Calculated properties

Calculations on an O atom (neighbours Ga at 1.86 Å (which has 4 O), Zn at 1.96 Å (4 O), Ga at 2.02 Å (5 O), In at 2.46 Å (5 O); 2.75 Å from the defect) at an O vacancy holding one H (charge -1; as H on metal; the missing O was bonded to 1 In and 2 Ga; nearest metals Ga at 1.9 Å, In at 2.0 Å, Ga at 2.5 Å, Zn at 2.7 Å and In at 3.1 Å) in amorphous In-Ga-Zn-O (In:Ga:Zn = 1:2:1) with r²SCAN (remark: not checked against measurements; a learned potential made the glass; metals trap two of the electrons, and in HSE06 such forms are almost never as stable as charge +1; includes a lasting rearrangement of the glass; without the cell's charged background, about 0.2 eV higher per unit of positive charge; with the core hole its sign may differ) yield an O 1s XPS binding energy shift (initial-state approximation) referenced to the mean of all O sites in the defect-free film of 0.22 eV and an O 1s binding energy shift in the initial-state approximation, relative to the same atom without the defect of 0.35 eV.
Calculations on a Cl atom (bonded to Hf; one of 4 alike) of intact adsorbed HfCl4 on fluorinated anatase TiO2(101), with 5.2 terminal F and 5.2 bridging F per nm² (coverage 0.86 per nm²) with PBEsol ΔSCF on r2SCAN+rVV10 geometries (remark: not checked against measurements) yield a Cl 2p3/2 XPS chemical shift referenced to the Cl atom bonded to Hf in the free HfCl<sub>4</sub> molecule of -1.73 eV.
Calculations on P trapped at a vacancy of O in RuO2 (P42/mnm) (P next to 3 O, host Ru displaced off the lattice sites, including the vacancy's formation, P taken from P2 gas, removed O referred to the pure element) with RPBE on rescaled r2SCAN geometries (remark: not checked against measurements; run without spin, though r2SCAN would give the crystal moments) yield an E<sub>sol</sub> (no ZPE) of 1.06 eV and a dissolution energy with r2SCAN zero-point correction of 1.14 eV.
With binary-encounter-Bethe (BEB) theory on G0W0 levels//ωB97X-D3(BJ), we obtain for gaseous Ir(dmae) (name: (2-dimethylaminoethoxo)iridium) (remark: not checked against measurements) an electron-impact TICS at 50 eV of 25.7 Å², an electron-impact TICS at 70 eV of 26.6 Å², an electron-impact TICS at 100 eV of 25.7 Å², an electron-impact TICS at 200 eV of 20.3 Å², an electron-impact TICS at 500 eV of 11.9 Å² and an electron-impact TICS at 1000 eV of 7.20 Å².
Calculations on an In atom (bonded to 5 O; to 4 O without the defect; 2.64 Å from the defect) at interstitial H (charge +1; as a hydroxyl; nearest metals In at 2.6 Å, In at 2.7 Å, In at 3.1 Å, In at 3.3 Å and In at 3.4 Å) in amorphous In<sub>2</sub>O<sub>3</sub> with LAK on r2SCAN geometries (remark: such values missed their lab check, which had only other elements; a learned potential made the glass; includes a lasting rearrangement of the glass) yield a ¹¹⁵In C_Q of -262 MHz.
Calculations on an In vacancy near the interface of Al2O3 on In-terminated InP(001) (6.5 Å into the InP from interface 1, the upper cation-terminated (001) face of InP against Al2O3, at a site bonded to 4 P) with TASK (remark: one site in one model; the defect moves or rebonds away from this site; not converged with the cell's size; the same calculation in HSE06 missed its lab check) yield a defect transition level (+1/-3) above E<sub>V</sub> of InP of 0.98 eV.
With rev-vdW-DF2, we obtain for the band of the antisymmetric C-H stretch of CH3 bonded to C (2 modes per cell) at the reacting site after the step O-H* + (O)2Hf(NEtMe)2* → (O)3Hf(NEtMe)* + HNEtMe (earlier: Hf(NEtMe)4 binds at O-H and loses NEtMe as HNEtMe, then the grafted group loses NEtMe as HNEtMe to another O-H) on amorphous SiO2 with 4.1 OH per nm² (1.5 nm² cell) (remark: one small patch, and a learned potential made the glass; the product may have lower forms) an average bond length for the stretching mode of 1.101 Å.
With LAK on r2SCAN geometries, we obtain for an H atom (of a hydroxyl; nearest O at 1.005 and 1.56 Å; its O has Ga at 1.91 Å (which has 4 O), Zn at 1.98 Å (4 O), Zn at 2.24 Å (5 O)) at an O vacancy holding two H (charge +2; as one H on metal and a hydroxyl; the missing O was bonded to 3 Ga; nearest metals Ga at 1.8 Å, Ga at 1.8 Å, Ga at 2.5 Å, Ga at 3.3 Å and Ga at 3.4 Å) in amorphous ternary oxide containing gallium and zinc in a mole ratio of 5 to 1 (remark: such values missed their lab check, which had only other elements; a learned potential made the glass) a C_Q(²H) of 0.173 MHz and a η (EFG) of 0.03.
With r2SCAN+rVV10 on rev-vdW-DF2 geometries, we obtain for an ordered monolayer of the sulfonic acid C8H18O3S (R-SO3H → RSO3* + H*, R = octyl, H* on a surface anion) on bare GaN(10-10) surface (4.06 × 10¹⁴ molecules/cm², 2 per cell) (remark: not checked against measurements) a ΔE<sub>rxn</sub> per molecule (vs uncoated surface + gas, negative if favourable) of -4.35 eV.
With r²SCAN, we obtain for an O atom (bonded to 1 In and 3 Zn; 2.96 Å from the defect) at interstitial H (charge -1; as H on metal; nearest metals Zn at 1.7 Å, In at 2.0 Å, Zn at 2.8 Å, In at 3.3 Å and Zn at 3.4 Å) in amorphous In-Ga-Zn-O (In:Ga:Zn = 1:1:4) (remark: such values missed their lab check; a learned potential made the glass; usually not the lowest form at this charge) a ¹⁷O quadrupolar coupling constant C_Q of -3.19 MHz and a η (EFG) of 0.62.
Calculations on the ligand transfer F* + SiCl(CH3)3 → Cl* + SiF(CH3)3, which hands Cl to a top Al atom (originally bonded to 6 F) on (01-12) surface of α-AlF<sub>3</sub> at its hexacoordinate site (1.92 nm² supercell) with ωB97M-V//r2SCAN+rVV10 (remark: not checked against measurements) yield an energy of adsorption before the reaction step (negative if bound) of -1.13 eV, an energy of the adsorbed products relative to the separated reactants, before desorption of -0.81 eV and a reaction energy with the surface in its lowest-energy configuration found, separated reactants to separated products of -0.07 eV.
With r²SCAN, we obtain for a pair made of an Al-for-Si substitution and a C vacancy (Al<sub>Si</sub>–V<sub>C</sub>) in 4H-carborundum (4H structure, charge state -1, at the carbon site coordinated by 4 Si at 1.88 to 1.90 Å and the silicon site coordinated by 4 C at 1.88 to 1.89 Å) (remark: such values missed their lab check; the ground state's spin is unsure) a ΔE<sub>B</sub>(C 1s) w.r.t. perfect bulk (initial-state approx., 1 atom, 2.4 Å from defect center) of -0.70 eV, a C 1s ΔBE (initial state, defective minus perfect crystal, 2-atom average at 2.5 Å from the defect center) of -0.91 eV, a ΔE<sub>B</sub>(C 1s) w.r.t. perfect bulk (initial-state approx., 1 atom, 3.0 Å from defect center) of -0.60 eV, a C 1s ΔBE (initial state, defective minus perfect crystal, 2-atom average at 3.1 Å from the defect center) of 0.01 eV, a C 1s ΔBE (initial state, defective minus perfect crystal, 2-atom average at 3.6 Å from the defect center) of -0.30 eV and a ΔE<sub>B</sub>(C 1s) w.r.t. perfect bulk (initial-state approx., 1 atom, 3.8 Å from defect center) of -0.18 eV.
With RPBE on r2SCAN geometries, we obtain for a Cr-for-Al substitution (Cr<sub>Al</sub>) in Mo<sub>3</sub>Al intermetallic (Pm-3n, no. 223) (remark: not checked against measurements) a dissolution energy of Cr with elemental bulk Cr and Al as reference states of 1.69 eV.
Calculations on gaseous Co(CF3)(CO)3 (name: tricarbonyl(trifluoromethyl)cobalt) with binary-encounter-Bethe (BEB) theory on Hartree-Fock orbitals with an ωB97M-V threshold (remark: not checked against measurements; its ionization threshold is unsure; a ground state's spin is unsure) yield an ionization rate constant K<sub>iz</sub> for Maxwellian electrons at T<sub>e</sub> = 2 eV of 1.6e-16 m³/s, an ionization rate constant K<sub>iz</sub> for Maxwellian electrons at T<sub>e</sub> = 3 eV of 1.2e-15 m³/s, an ionization rate constant K<sub>iz</sub> for Maxwellian electrons at T<sub>e</sub> = 5 eV of 9.1e-15 m³/s and an ionization rate constant K<sub>iz</sub> for Maxwellian electrons at T<sub>e</sub> = 10 eV of 6.2e-14 m³/s.
With ωB97M-V//r2SCAN+rVV10, we obtain for Hf(NEtMe)4 adsorbed on bare wurtzite ZnO(10-10) (0.54 intact molecules per nm²) (remark: not checked against measurements) an adsorption energy E<sub>ads</sub> (negative = exothermic) of -4.07 eV.
With r2SCAN+rVV10, we obtain for a Br atom (bonded to Si) of intact adsorbed SiBr4 on bare (0001)-oriented ruthenium surface (adsorbed at a surface density of 0.99 × 10¹⁴ per cm²) (remark: at best metastable, as a reacted form is lower) a bond distance R(Br–Si) of 2.21 Å and a perpendicular height above the outermost heavy atom of the adsorbate-free substrate of 5.7 Å.
Calculations on an O atom (bonded to 1 Ga and 3 Zn; 3.34 Å from the defect) at an O vacancy holding one H (charge -1; as H on metal; the missing O was bonded to 2 Ga and 1 Zn; nearest metals Zn at 1.7 Å, Ga at 1.9 Å, Zn at 2.5 Å, Zn at 3.0 Å and Ga at 3.1 Å) in amorphous ternary oxide containing gallium and zinc in a mole ratio of 1 to 1 with LAK on r2SCAN geometries (remark: such values missed their lab check; a learned potential made the glass; metals trap two of the electrons; includes a lasting rearrangement of the glass; the sign means little, as η is near 1) yield a ¹⁷O quadrupolar coupling constant C_Q of 0.77 MHz.
Calculations on (111)-oriented bixbyite Y<sub>2</sub>O<sub>3</sub> hydroxylated to 3.1 bridging OH per nm² and then covered with 1.0 adsorbed HF per nm² (1.94 nm² supercell) with RPBE//r2SCAN+rVV10 (remark: a rebuilt layer, which a real surface needn't reach) yield a change in vacuum level on surface modification, aligned to the potential in the slab interior of -0.10 eV.
Calculations on MeOH adsorbed on GaAs(100)-(2×2), ending in As dimers with one H each (0.78 intact molecules per nm²) with rev-vdW-DF2//r2SCAN+rVV10 (remark: not checked against measurements) yield an adsorption energy E<sub>ads</sub> (negative = exothermic) of -0.35 eV.
With optB88-vdW//rev-vdW-DF2, we obtain for the reaction Ir(EtCp)(cod)* → Ir(EtCp)* + cod* on Ir(100) (cod: 1,5-cyclooctadiene) (remark: this method puts whole depositions too far uphill) a surface reaction energy ΔE, each adsorbate in its own cell of -3.42 eV.
With PBEsol ΔSCF on r2SCAN geometries, we obtain for a pair made of a C-for-O substitution and an Y-for-Zr substitution (C<sub>O</sub>–Y<sub>Zr</sub>) in ordered Hf<sub>0.5</sub>Zr<sub>0.5</sub>O<sub>2</sub> (Pc, no. 7) (polar orthorhombic phase, Hf and Zr in alternate (001) planes, charge -1, on the O site with 2 Hf at 2.13 to 2.25 Å and 2 Zr at 2.13 to 2.26 Å, atom: Y with 7 O at 2.21 to 2.92 Å and 1 C at 2.45 Å, part of the defect) (remark: such values missed their lab check, which had only other elements) an Y 3d core-level shift with respect to Y_Hf in the -1 charge state of 0.10 eV.
With LDA on PBEsol geometries, we obtain for randomly distributed Sn_Mo substitutional defects in molybdenum (Mo) (Im-3m, no. 229) (6.0 for every 100 atomic sites of the perfect crystal) a N(E<sub>F</sub>) of 0.57 states/(eV atom).
With r²SCAN, we obtain for a Pd-for-Be substitution (Pd<sub>Be</sub>) in wurtzite beryllium monoxide (P6<sub>3</sub>mc, no. 186) (remark: this charge state isn't settled) a nearest-neighbor Pd-O distance (charge state +2) of 1.94 Å, a palladium displacement from the lattice site in the +2 charge state of 0.22 Å, a nearest-neighbor Pd-O distance (charge state +1) of 1.96 Å, a palladium displacement from the lattice site in the +1 charge state of 0.30 Å, a nearest-neighbor Pd-O distance (charge state 0) of 2.01 Å and a palladium displacement from the lattice site in the 0 charge state of 0.17 Å.
With r²SCAN, we obtain for a Ga atom (bonded to 5 O; 3.83 Å from the defect) at an O vacancy holding one H (charge +1; as H on metal; the missing O was bonded to 2 In and 2 Ga; nearest metals In at 2.1 Å, Ga at 2.2 Å, Ga at 2.4 Å, In at 2.5 Å and Zn at 2.9 Å) in amorphous In-Ga-Zn-O (In:Ga:Zn = 2:3:1) (remark: not checked against measurements; a learned potential made the glass; without the cell's charged background, about 0.2 eV higher per unit of positive charge; with the core hole its sign may differ) a Ga 1s XPS binding energy shift (initial-state approximation) referenced to the mean of all Ga sites in the defect-free film of 0.03 eV and a Ga 1s binding energy shift in the initial-state approximation, relative to the same atom without the defect of 0.06 eV.
With r²SCAN, we obtain for SiGe (F-43m) with Be on 3.12% of the Si sites (7.3×10²⁰ cm⁻³) (ordered alloy, periodic array of neutral dopants, at the undoped r2SCAN lattice, no spin-orbit coupling) (remark: not checked against measurements) a Fermi energy measured down from the top of the valence band in the dopant-free host with as many holes and a uniform neutralizing background of 0.447 eV.
Calculations on the gas-phase protolysis Al(CH3)(OH)Cl + H2O → Al(OH)2Cl + CH4 with transition-state theory with Eckart tunneling on PW6B95-D3(BJ)//ωB97X-D3(BJ) (remark: the same calculation in ωB97M-V missed its lab check on rates) yield a base-10 logarithm of the limiting high-pressure rate constant k<sub>∞</sub> in cm³ molecule⁻¹ s⁻¹ at 100 °C of -13.9, a base-10 logarithm of the limiting high-pressure rate constant k<sub>∞</sub> in cm³ molecule⁻¹ s⁻¹ at 200 °C of -13.8, a base-10 logarithm of the limiting high-pressure rate constant k<sub>∞</sub> in cm³ molecule⁻¹ s⁻¹ at 300 °C of -13.8 and a base-10 logarithm of the limiting high-pressure rate constant k<sub>∞</sub> in cm³ molecule⁻¹ s⁻¹ at 400 °C of -13.7.
Calculations on Ce-substituted cubic SrTiO<sub>3</sub> (Pm-3m) ([Ce] = 1.0×10²¹ cm⁻³, 6.25% of Sr sites) (periodic neutral impurities, r2SCAN lattice of the undoped host, spin-orbit coupling neglected) with LAK on r2SCAN geometries (remark: not checked against measurements) yield a theoretical host E<sub>g</sub> without dopants of 2.494 eV.
With HSE06 ΔSCF, we obtain for an O atom (bonded to 1 H at 1.04 Å and 2 Si at 1.74 to 1.79 Å; bonded to the added H; 0.4 Å into the amorphous SiO2 from the interface) at interstitial H (charge +1; 1.3 Å into the amorphous SiO2 from the interface) in a stack of SiO2 on 4H-SiC(1-100) (remark: atoms' shifts narrowly missed their lab check; one small model of the interface) a change in the same atom's O 1s binding energy on introducing the defect of 2.87 eV.
Calculations on the transition state for the gas-phase ligand-exchange reaction RuF₅ + SiH₂I₂ → RuF₄I + SiH₂FI (quartet path, step 3 of 3) with ωB97X-D3(BJ) yield a Si-F internuclear distance for the bond formed in going from reactants to products of 1.66 Å and a Si-F Mayer bond order (bond formed by the reaction) of 0.81.
Calculations on HCOOH/a-HfO<sub>2</sub> (6.7 F nm⁻²) (coverage 0.84 per nm², reacted: split into CHO2 (on Hf) and H (on O), 1 O-H bond opened) with r2SCAN+rVV10 (remark: not checked against measurements; one small patch, and a learned potential made the glass; the surface is metastable, as it has a lower form; other products may be lower) yield a ΔE<sub>ads</sub>, reactive, from the gas phase (exothermic < 0) of -1.82 eV.
With r2SCAN+rVV10//rev-vdW-DF2, we obtain for the reaction Al(CH₃)₂Cl* + RuCl₂(CO)₃* → Al(CH₃)₂Cl₂* + RuCl(CO)₃* on the Al/Ru-terminated RuAl(110) surface (remark: the same calculation in rev-vdW-DF2 missed its lab check; a lower minimum lies just before the saddle; only an estimate, as no saddle converged; the slab's lower magnetic state isn't used; further bonds break past the saddle; the top lies below the separated reactants or products) an activation energy relative to the separately adsorbed reactants of -0.17 eV.
With r2SCAN ΔSCF on r2SCAN+rVV10 geometries, we obtain for a C atom (in CH3Zn; bonded to 3 H and Zn) of reacted ZnMe2 (split into CH3Zn (on Co) and CH3 (on Co)) on bare (0001)-oriented cobalt surface (adsorbed at a surface density of 1.19 × 10¹⁴ per cm²) (remark: not checked against measurements; other products may be lower) an initial-state part of the C 1s shift (relative to C bonded to 3 H and Zn in gaseous ZnMe2, after adding the adsorbate-free surface's work function) of 0.64 eV.